* gallium(III) nitride (GaN), Co-on-Ga substitution, 1×10²⁰ cm⁻³ of defects in the +2 charge state, neglecting phonon-carrier scattering: HSE06 (partly with r²SCAN force constants) + T-matrix and Boltzmann transport (remark: the same calculation in r2SCAN missed its lab check on dopants that give free carriers; the defect's scattering is probably a little low; the change in the bonds probably reaches beyond the atoms calculated; from a small supercell, whose images affect the defect strongly) κ_lat perpendicular to c at 300 K 164 W/m·K, c-axis lattice thermal conductivity κL at 300 K 153 W/m·K
* cassiterite (stannic oxide), C-on-O substitution, defect charge -1, spin moment 1 μB, 1×10²⁰ defects per cm³, phonon-electron scattering not included: PBEsol (partly with r²SCAN force constants) + T-matrix and Boltzmann transport (remark: the same calculation in r2SCAN missed its lab check on dopants that give free carriers; the defect's scattering is probably a little low; leaves out scattering by the defect's spin or reorientation) κ_lat perpendicular to c at 300 K 30.0 W/m·K, c-axis lattice thermal conductivity κL at 300 K 43.6 W/m·K
* gallium(III) arsenide (GaAs), W-on-Ga substitution, zero net charge, N↑ − N↓ = 1: r²SCAN + T-matrix and Boltzmann transport (remark: this method missed its lab check; leaves out scattering by the defect's spin or reorientation; rough, as the forces aren't linear in the displacement; the force constants are rough; sensitive to a small gap between the defect's levels) κL at 300 K with 1 × 10¹⁷ defects/cm³ 42.5 W/m·K, 300 K lattice thermal conductivity at a defect density of 1E18 cm-3 42.1 W/m·K, κ_lat(300 K) at a defect concentration of 1×10¹⁹ cm⁻³ 38.7 W/m·K, κL at 300 K with 1 × 10²⁰ defects/cm³ 25.3 W/m·K, κph (T = 300 K, n_def = 1 × 10²¹ cm⁻³) 10.1 W/m·K
* β-trisilicon tetranitride, Zn-on-Si substitution, charge state 0, 2 unpaired spins, isotropic average: HSE06 (partly with r²SCAN force constants) + T-matrix and Boltzmann transport (remark: the same calculation in r2SCAN missed its lab check; leaves out scattering by the defect's spin or reorientation; may not be converged in the phonon mesh; rough, as it's largely extrapolated to long waves; this method makes the pure crystal's conductivity far too high; the force constants are rough) κph (T = 300 K, n_def = 1 × 10²¹ cm⁻³) 23.8 W/m·K
* alpha-gallia, B-on-Ga substitution, charge state +4, off-center B, free-carrier scattering neglected, defect concentration 1×10²⁰ cm⁻³, directionally averaged: PBEsol (partly with r²SCAN force constants) + T-matrix and Boltzmann transport (remark: the same calculation in r2SCAN missed its lab check on dopants that give free carriers; the defect's scattering is probably a little low; rough, as an atom is too loosely held to be harmonic) lattice thermal conductivity at 300 K with a boundary scattering length of 20 nm 4.46 W/m·K, lattice thermal conductivity at 300 K with a boundary scattering length of 100 nm 5.85 W/m·K, lattice thermal conductivity at 300 K with a boundary scattering length of 1000 nm 7.46 W/m·K
* cubic carbon (C) (Fd-3m), substitutional Zn, charge q = 0, 2S = 2: r²SCAN + T-matrix and Boltzmann transport (remark: this method missed its lab check; leaves out scattering by the defect's spin or reorientation; rough, as it's largely extrapolated to long waves; rough, as its spin state depends on the k-points) κph (T = 300 K, n_def = 1 × 10²¹ cm⁻³) 62.3 W/m·K
* 4H-carborundum, Zn-on-Si substitution, 4H, hex. Si site, net charge -1, 1 unpaired spin, excl. free-carrier scattering, orientation avg.: HSE06 (partly with r²SCAN force constants) + T-matrix and Boltzmann transport (remark: the same calculation in r2SCAN missed its lab check on dopants that give free carriers; the defect's scattering is probably a little low; leaves out scattering by the defect's spin or reorientation; rough, as it's largely extrapolated to long waves; rough, as its electronic state depends on the k-points) κph (T = 300 K, n_def = 1 × 10²¹ cm⁻³) 73.6 W/m·K
* rhombohedral IGZO (ZnInGaO4) (R3m), B-on-O substitution, B_O in an ordered model, O site with 3 Ga / 1 Zn nearest neighbours, defect charge +3, B displaced from the lattice site, interstitial-plus-vacancy-like, phonon–free-carrier scattering omitted, 1×10²⁰ cm⁻³, averaged over crystal directions: r²SCAN + T-matrix and Boltzmann transport (remark: this method missed its lab check on dopants that give free carriers; the real, disordered material conducts heat much less well; its structure depends on the supercell's size) lattice thermal conductivity κL at 300 K in the mass-only approximation for defect scattering 24.0 W/m·K
* c-boron nitride, interstitial Ti atom, electrically neutral, 1x10^20 defects/cc: PBEsol (partly with r²SCAN force constants) + T-matrix and Boltzmann transport (remark: the same calculation in r2SCAN missed its lab check; from a small supercell, whose images affect the defect strongly) LTC at 300 K with the defect modelled as massless and altering only the interatomic force constants 359 W/m·K
* zinc(II) oxide (ZnO), Br-on-O substitution, q = +1, without phonon-carrier scattering, orientational average: HSE06 (partly with r²SCAN force constants) + T-matrix and Boltzmann transport (remark: the same calculation in r2SCAN missed its lab check on dopants that give free carriers; the defect's scattering is probably a little low) κL at 300 K with 1 × 10¹⁷ defects/cm³ 54.1 W/m·K, 300 K lattice thermal conductivity at a defect density of 1E18 cm-3 53.5 W/m·K, κ_lat(300 K) at a defect concentration of 1×10¹⁹ cm⁻³ 48.9 W/m·K, κL at 300 K with 1 × 10²⁰ defects/cm³ 33.4 W/m·K, κph (T = 300 K, n_def = 1 × 10²¹ cm⁻³) 15.0 W/m·K
* ZnTe (F-43m), N on Te's site, charge -1, no free-carrier scattering, 1e20 defects/cm³: PBEsol (partly with r²SCAN force constants) + T-matrix and Boltzmann transport (remark: the same calculation in r2SCAN missed its lab check on dopants that give free carriers; the defect's scattering is probably a little low) lattice thermal conductivity at 300 K with defect scattering from force-constant changes only 15.7 W/m·K
* zinc-blende Ge0.5Si0.5 (F-43m), Fe-on-Si substitution, ordered approximant, q = -2 defect with 4 unpaired e⁻, 1E20 defects/cc, free-carrier scattering not included: PBEsol (partly with r²SCAN force constants) + T-matrix and Boltzmann transport (remark: the same calculation in r2SCAN missed its lab check on dopants that give free carriers; leaves out scattering by the defect's spin or reorientation; the real, disordered material conducts heat much less well; sensitive to a small gap between the defect's levels) lattice thermal conductivity κL at 300 K in the mass-only approximation for defect scattering 93.6 W/m·K, lattice thermal conductivity at 300 K with defect scattering from force-constant changes only 42.1 W/m·K
* zinc(II) selenide (ZnSe), Si-on-Zn substitution, 1×10²⁰ cm⁻³ of defects in the +2 charge state, neglecting phonon-carrier scattering: HSE06 (partly with r²SCAN force constants) + T-matrix and Boltzmann transport (remark: the same calculation in r2SCAN missed its lab check on dopants that give free carriers) lattice thermal conductivity κL at 300 K in the mass-only approximation for defect scattering 16.4 W/m·K
* wurtzite AlN (P63mc), Ni on Al's site, charge -2, 1 unpaired electron, no free-carrier scattering, 1e20 defects/cm³, averaged over directions: HSE06 (partly with r²SCAN force constants) + T-matrix and Boltzmann transport (remark: the same calculation in r2SCAN missed its lab check on dopants that give free carriers; the defect's scattering is probably a little low; leaves out scattering by the defect's spin or reorientation; rough, as an atom is too loosely held to be harmonic) lattice thermal conductivity at 300 K with a boundary scattering length of 20 nm 27.2 W/m·K, lattice thermal conductivity at 300 K with a boundary scattering length of 100 nm 55.2 W/m·K, lattice thermal conductivity at 300 K with a boundary scattering length of 1000 nm 91.7 W/m·K
* cubic boron monoarsenide (F-43m), interstitial Ti atom, charge state +1, 3 unpaired electrons, free-carrier scattering neglected, defect concentration 1 × 10²⁰ cm⁻³: HSE06 (partly with r²SCAN force constants) + T-matrix and Boltzmann transport (remark: the same calculation in r2SCAN missed its lab check on dopants that give free carriers; leaves out scattering by the defect's spin or reorientation) LTC at 300 K with the defect modelled as massless and altering only the interatomic force constants 146 W/m·K
* bixbyite indium sesquioxide, Pb-on-In substitution, In site with C2 symmetry, charge state +1, free-carrier scattering neglected, defect concentration 1 × 10²⁰ cm⁻³: HSE06 (partly with r²SCAN force constants) + T-matrix and Boltzmann transport (remark: the same calculation in r2SCAN missed its lab check on dopants that give free carriers) lattice thermal conductivity κL at 300 K in the mass-only approximation for defect scattering 11.8 W/m·K
* elemental silicon (Si), substitutional Rh, q = -1, no scattering by free electrons or holes: r²SCAN + T-matrix and Boltzmann transport (remark: this method missed its lab check on dopants that give free carriers; rough, as it's largely extrapolated to long waves; rough, as its electronic state depends on the k-points; its structure depends on the supercell's size) κph (T = 300 K, n_def = 1 × 10²¹ cm⁻³) 12.9 W/m·K
* monoclinic hafnium dioxide (P2_1/c), Cr-on-Hf substitution, charge state -1, 3 unpaired electrons, free-carrier scattering neglected, defect concentration 1 × 10²⁰ cm⁻³, directionally averaged: PBEsol (partly with r²SCAN force constants) + T-matrix and Boltzmann transport (remark: the same calculation in r2SCAN missed its lab check on dopants that give free carriers; the defect's scattering is probably a little low; leaves out scattering by the defect's spin or reorientation; the host's anharmonic force constants fit less well than usual) lattice thermal conductivity at 300 K with defect scattering from force-constant changes only 11.8 W/m·K
* alpha-Al2O3 (R-3c), Se on O's site, charge +4, Se relaxed off the site, like an interstitial beside a vacancy, no free-carrier scattering, averaged over directions: PBEsol (partly with r²SCAN force constants) + T-matrix and Boltzmann transport (remark: the same calculation in r2SCAN missed its lab check on dopants that give free carriers; the defect's scattering is probably a little low) κL at 300 K with 1 × 10¹⁷ defects/cm³ 36.4 W/m·K, 300 K lattice thermal conductivity at a defect density of 1E18 cm-3 36.1 W/m·K, κ_lat(300 K) at a defect concentration of 1×10¹⁹ cm⁻³ 33.1 W/m·K, κL at 300 K with 1 × 10²⁰ defects/cm³ 21.4 W/m·K, κph (T = 300 K, n_def = 1 × 10²¹ cm⁻³) 9.59 W/m·K
* gallium(III) phosphide (GaP), Cl-on-P substitution, neutral, Cl relaxed off-center: r²SCAN + T-matrix and Boltzmann transport (remark: this method missed its lab check; rough, as it's largely extrapolated to long waves; rough, as an atom is too loosely held to be harmonic) κph (T = 300 K, n_def = 1 × 10²¹ cm⁻³) 8.96 W/m·K
* wurtzite InN (P63mc), As on N's site, neutral, 1e20 defects/cm³: r²SCAN + T-matrix and Boltzmann transport (remark: this method missed its lab check) κ_lat perpendicular to c at 300 K 55.5 W/m·K, c-axis lattice thermal conductivity κL at 300 K 60.0 W/m·K
* indium(III) phosphide (InP), interstitial Cu atom, 1×10²⁰ cm⁻³ of defects in the +1 charge state, neglecting phonon-carrier scattering: HSE06 (partly with r²SCAN force constants) + T-matrix and Boltzmann transport (remark: the same calculation in r2SCAN missed its lab check on dopants that give free carriers; the defect's scattering is probably a little low; rough, as it relaxed to another structure than r2SCAN's; that move may be an artifact of one k-point) lattice thermal conductivity at 300 K with a boundary scattering length of 20 nm 3.92 W/m·K, lattice thermal conductivity at 300 K with a boundary scattering length of 100 nm 8.68 W/m·K, lattice thermal conductivity at 300 K with a boundary scattering length of 1000 nm 16.9 W/m·K